DFT results

1. SnO(OH)⁺ (rearranged structure) + OH⁻ ion-pair channel of electron collisions with SnO(OH)2 in the gas phase: B2GP-PLYP-D3(BJ)//ωB97X-D3(BJ) (remark: not checked against measurements) thermochemical onset at 0 K 10.09 eV
2. SnOF + F⁺ + 2e⁻ channel in the electron ionization of gas-phase SnOF2: B2GP-PLYP-D3(BJ)//ωB97X-D3(BJ) (remark: not checked against measurements) thermochemical onset at 0 K 21.10 eV
3. gas-phase dissociative ionization e⁻ + InMeI → InMe + I⁺ + 2 e⁻: r²SCAN-D4//ωB97X-D3(BJ) (remark: not checked against measurements) thermochemical onset at 0 K 12.27 eV
4. dissociative (e,2e) ionization of gas-phase W(NH2)3 to NH2⁺ and neutral W(NH2)2: r²SCAN-D4//ωB97X-D3(BJ) (remark: not checked against measurements; a ground state's spin is unsure) thermochemical onset at 0 K 15.11 eV
5. ion-pair production in the gas phase (e + AsO2Cl → AsO2⁺ + Cl⁻ + e): ωB97M-V//ωB97X-D3(BJ) (remark: not checked against measurements) thermochemical onset at 0 K 9.48 eV
6. SnFBr⁺ formation from gas-phase SnFBr2 (e⁻ + SnFBr2 → SnFBr⁺ + Br + 2e⁻): ωB97M-V//ωB97X-D3(BJ) (remark: not checked against measurements) thermochemical onset at 0 K 11.31 eV
7. the gas-phase dissociative electron attachment e⁻ + MgBr(OH) → MgBr + OH⁻: B2GP-PLYP-D3(BJ)//ωB97X-D3(BJ) (remark: not checked against measurements) thermochemical onset at 0 K 2.82 eV
8. gas-phase dissociative ionization e⁻ + AcOnBu → nBu⁺ (rearranged) + OAc + 2 e⁻, parent molecule: butyl acetate: ωB97M-V//ωB97X-D3(BJ) thermochemical onset at 0 K 10.80 eV
9. loss of Br⁻ from ReBr4 on gas-phase electron attachment to leave neutral ReBr3: PBE0-D3(BJ)//ωB97X-D3(BJ) (remark: not checked against measurements) thermochemical onset at 0 K -0.51 eV
10. gas-phase ion-pair formation e⁻ + Pd(allyl)F → Pd(allyl)⁺ + F⁻ + e⁻: PBE0-D3(BJ)//ωB97X-D3(BJ) (remark: not checked against measurements) thermochemical onset at 0 K 7.46 eV
11. the gas-phase dissociative electron attachment e⁻ + Si(CF3)F → SiF⁻ + CF3: ωB97M-V//ωB97X-D3(BJ) (remark: not checked against measurements) thermochemical onset at 0 K 2.38 eV
12. gas-phase dissociative electron attachment e⁻ + Re(O)Me → ReMe⁻ + O: CCSD(T)//ωB97X-D3(BJ) (remark: not checked against measurements; some of this molecule's thresholds have a large triples correction; includes a large, rough spin-orbit shift) thermochemical onset at 0 K 5.79 eV